Computed values

Formula, Space group, Theory, Calculated smallest direct gap [eV]
FrCs3Br4, Cmmm, DD-RSH-CAM, 7.456